DFT results

Crystal & Space group & System & Functional & Remark & WF [eV] \\
\hline
Ga₃PtSc₂YGe₂ & Amm2, No. 38 & (010) slab, slab thickness = 17.8 Å & MS-B86bl & - & 3.19 \\
Pd₂GeSi & P4mm, No. 99 & (110) slab, slab thickness = 4.8 Å & DFT (r2SCAN) & - & 4.73 \\
TaZr₂S₆ & - & neutral Ta_Zr in a sheet, 27 atoms/cell & rev-vdW-DF2 & doubtful: the cells may differ in a second way, such as a distortion that only some of them made, so their differences needn't come from the stated change & 5.64 \\
TiTaMoRh & F-43m & (110) surface, 11.1 Å film & MGGAC & - & 4.70 \\
CoAg₂Ba₂O₂Se₂ & I4/mmm, No. 139 & (100) slab, slab thickness = 6.0 Å & DFT (PBEsol) & - & 3.60 \\
Cu₂NiBa & R3̄m, No. 166 & (112̄0) slab, slab thickness = 8.3 Å & BLYP & - & 1.75 \\
HfZrSbAs & P-6m2 & (11-20) surface, 5.8 Å film & hybrid DFT (HSE06) & - & 4.08 \\
TaHfSe₂Te₂ & Cm, No. 8 & freestanding sheet, layer count 3 & r2SCAN+D3(BJ) & doubtful & 4.51 \\
ZnAg₂Sr & R3̄m, No. 166 & (112̄0) slab, slab thickness = 4.5 Å & BEEF-vdW & - & 3.68 \\
Zn₂PdBa & Cmcm, No. 63 & (001) slab, slab thickness = 7.6 Å & DFT (r2SCAN) & - & 3.46 \\
B19 PtV & Pmma, No. 51 & (001) slab, slab thickness = 19.0 Å & DFT (PBEsol) & - & 5.13 \\
AlCo₂Si & - & (110) slab, approximately 8 Å thick, indexed in the ordered unit cell, with Ga on the outermost Al sites & hybrid DFT (HSE06) & doubtful & 4.66 \\
Sb4SSeTe4 & - & neutral Sb vacancy (site 2 of 4) in a sheet, 20-atom cell & hybrid DFT (HSE06) & doubtful & 5.33 \\
GaLa₂Te & R3̄m, No. 166 & (112̄0) slab, slab thickness = 10.8 Å & DFT (PBEsol) & - & 2.73 \\
Bi₅Y₆Te & C2/m, No. 12 & (010) slab, slab thickness = 19.8 Å & DFT-LDA & - & 3.69 \\
SnRuCa & P4/nmm, No. 129 & (100) slab, slab thickness = 6.8 Å & BLYP & - & 3.27 \\
Al₃PtCo₂Zr₃ & P6̄2m, No. 189 & (101̄0) slab, slab thickness = 12.0 Å & rVV10 & - & 4.02 \\
ZnV₂N & P6₃/mmc, No. 194 & (101̄0) slab, slab thickness = 7.4 Å & DFT (PBEsol) & - & 4.18 \\
PtRh₂Ir & P4/mmm, No. 123 & (110) slab, slab thickness = 7.6 Å & HSEsol+SOC & - & 5.52 \\
AlAuTi & F4̄3m, No. 216 & (110) slab, slab thickness = 12.8 Å & EV93 & - & 3.62 \\
MgRh4Zn3 & R-3m & (11-20) surface, 4.2 Å film & DFT (r2SCAN) & - & 4.52 \\
Mg3PdAl3Ge2 & P-62m & (10-10) surface, 5.8 Å film & DFT (r2SCAN) & - & 4.20 \\
Au₄Ba₃ & - & (010) slab, approx. thickness 12 Å, Cu instead of the outermost Au & DFT (PBEsol) & - & 2.60 \\
Al₂NbTa₂ & - & (100) slab, approximately 14 Å thick, indexed in the ordered unit cell, with Ga on the outermost Al sites & DFT (PBEsol) & - & 4.46 \\
Bi₃Te₂Se₂ & C2/m, No. 12 & (001) slab, slab thickness = 14.8 Å & r2SCAN+D4 & - & 4.04 \\
HgGeSb₂ & I4̄2d, No. 122 & (110) slab, slab thickness = 6.7 Å & DFT (PBEsol) & doubtful & 4.73 \\
Ta5Pd & Cmmm & (010) surface, 20.2 Å film & DFT (PBEsol) & - & 4.79 \\
Zr₂C (dizirconium carbide) & - & (001) slab, approx. thickness 9 Å, V instead of the outermost Zr & HISS & doubtful: this k-mesh is coarse for a metal & 4.02 \\
SrRuRhP2 & I-4m2 & (100) surface, 3.9 Å film & DFT-LDA & - & 4.41 \\
In₂AuPd₂ & - & (100) slab, approximately 11 Å thick, indexed in the ordered unit cell, with Sb on the outermost In sites & DFT (r2SCAN) & - & 4.59 \\
Rh3PtAl4 & P4/mmm & (110) surface, 8.3 Å film & hybrid DFT (HSE06) & - & 4.85 \\
Ti4C2O & C2/m & (001) surface, 13.9 Å film & DFT (PBEsol) & - & 4.44 \\